- TaNb₃Mn₂Ru₆ intermetallic (#107): MACE-MPA-0 (machine-learned potential) volume 15.4 Å³ per atom